Calculated properties

- W substituting for Si at the (110) twin boundary in MnP-type NiSi, 2.94 solute atoms per nm²: r2SCAN d_min(W-Si) 2.41 angstrom, d_min(W-Ni) 2.46 angstrom, net Bader charge of the W solute atom 0.61 e, solute-induced expansion normal to the boundary (relative to the clean boundary) 0.11 angstrom
- fully strained (unrelaxed in-plane) epitaxial Os layer on Pt(110): RPBE (remark: the same calculation in r2SCAN+rVV10 missed its lab check on wetting; the program warned about an electronic state; includes a change of the substrate itself) film growth energy per atom for monolayer 2, referenced to the relaxed bulk metal 0.14 eV
- the gas-phase dissociative ionization e⁻ + Ta(NEt)I3 → TaI3 + NEt⁺ (rearranged) + 2 e⁻: ωB97M-V//ωB97X-D3(BJ) (remark: not checked against measurements; a ground state's spin is unsure) thermodynamic threshold (T = 0 K) 13.04 eV
- zinc blende GaN with Sc on 29.2% of the cation sites, stress-free, one quasi-random Ga34Sc14N48 cell: PBEsol (remark: not checked against measurements) energy difference from the wurtzite phase, E − E_wurtzite 50.7 meV per formula unit
- rhombohedral CaIr₃Si₇ (space group R3̄c), structure optimized with r2SCAN: r²SCAN + SOC + Boltzmann transport with a constant mean free path (remark: the same calculation in r2SCAN missed its lab check) 1/(e·abs(mean R_H)) at 295 K 1.52 ×10²² cm⁻³, Hall mobility per nanometre of carrier mean free path (T = 295 K) 1.17 cm²/(V s)
- gas-phase dissociative ionization e⁻ + SiH2(PMe3) → SiH(PMe3) + H⁺ + 2 e⁻: ωB97M-V//ωB97X-D3(BJ) (remark: not checked against measurements) thermodynamic threshold (T = 0 K) 16.73 eV
- gaseous ZnCl(NEtMe)⁻, doublet, anion of: chloro(ethylmethylamido)zinc: ωB97X-D3(BJ) d(Zn–Cl) 2.304 angstrom, d(Zn–N) 1.918 angstrom, Cl–Zn–N interatomic angle 113 °
- amorphous In-Zn oxide (In:Zn = 2:1), In atom (bonded to 6 O; 3.80 Å from the defect) at an O vacancy holding one H (charge +1; as H on metal; the missing O was bonded to 3 In; nearest metals In at 2.0 Å, In at 2.1 Å, In at 2.8 Å, In at 3.3 Å and In at 3.7 Å): HSE06 on r²SCAN geometries (remark: such values missed their lab check, which had only other elements; a learned potential made the glass) quadrupole coupling constant C_Q of ¹¹⁵In -309 MHz
- H + C system (two neutral atoms in free space), energies in the center-of-mass system, classical scattering by the repulsive branch of the lowest state identified: scalar-relativistic CCSD(T) (remark: not checked against measurements) elastic momentum-transfer cross section Q_m at 100 eV 0.374 Å², elastic momentum-transfer cross section Q_m at 300 eV 0.128 Å², elastic momentum-transfer cross section Q_m at 1000 eV 0.0279 Å²
- Mo(CH₃NCH₂)(N(CH₃)₂) adsorbed on Si-terminated Mo₅Si₃(110): optB88-vdW//rev-vdW-DF2 (remark: the same calculation in rev-vdW-DF2 missed its lab check) formation energy w.r.t. Mo(s) + CH₄(g) + NH₃(g) + H₂(g) 2.70 eV
- amorphous In-Ga oxide (In:Ga = 1:5), O atom (neighbours Ga at 2.00 Å (which has 3 O), Ga at 2.04 Å (5 O), Ga at 2.05 Å (4 O), In at 2.21 Å (5 O); 2.58 Å from the defect) at an O vacancy holding one H (charge +1; as H on metal; the missing O was bonded to 3 Ga; nearest metals Ga at 2.0 Å, Ga at 2.2 Å, Ga at 2.7 Å, Ga at 3.0 Å and Ga at 3.3 Å): r2SCAN (remark: such values missed their lab check; a learned potential made the glass; includes a lasting rearrangement of the glass) C_Q(¹⁷O) -1.78 MHz, electric field gradient asymmetry parameter 0.53
- H-precovered Si(001)-(2×1), reaction site excepted, with one Ge atom as the nearest non-bonded top-layer neighbour of like type, reaction SiHCl3(g) → SiHCl2* + Cl* (dissociative adsorption) at the two atoms of one dimer (bare Si and bare Si), periodic surface cell, 2.36 nm²: transition-state theory on HSE06-D3(BJ)//r²SCAN+rVV10 (remark: r2SCAN+rVV10 missed its lab check on barriers) log10 of the rate constant in s⁻¹ from the adsorbed state at 800 °C 11.2, log10 of the rate constant in s⁻¹ from the adsorbed state at 1000 °C 11.3